La3Sb3N (C2/m); hybrid DFT (HSE06); calculated band gap: 0.00 eV
β-vanadium pentoxide; hybrid DFT (HSE06); calculated band gap: 2.89 eV [measured: V2O5 (Pmmn): band gap = 2.23 eV]
Cd4OS3 (P-43m); TASK; calculated band gap: 1.78 eV
Pb(OH)Cl (C2/m); r2SCAN+rVV10; calculated band gap: 3.25 eV
double perovskite SnMgLa2O6; PBE0; calculated band gap: 6.56 eV
B-type yttrium oxide; DFT (r2SCAN); calculated band gap: 4.59 eV [measured: Y2O3 (Ia-3): band gap = 5.6 eV (approximate)]
SnHgRb2Te4 (I-42m); hybrid DFT (HSE06); calculated band gap: 1.24 eV
Mn3Tl2S6 (C2/m); DFT (r2SCAN); calculated band gap: 0.00 eV
monoclinic Bi2Te4O11; r2SCAN+rVV10; calculated band gap: 3.28 eV
Cd3Mg2TeS4 (Cm); hybrid DFT (HSE06); calculated band gap: 1.84 eV
Ti3ON (Imm2); r2SCAN+rVV10; calculated band gap: 0.00 eV
cesium tetrafluoroaluminate (P-62m); hybrid DFT (HSE06); calculated band gap: 9.46 eV
Cu2Se3 (Fdd2); B3LYP; calculated band gap: 0.00 eV
Sn2Sr5P6 (Pbam); evGW0; calculated band gap: 1.35 eV
Pd5Mg2Te (Pbam); DFT (r2SCAN); calculated band gap: 0.00 eV
BaSi7P10 (P1); DD-r2SCANH with spin-orbit coupling; calculated band gap: 1.45 eV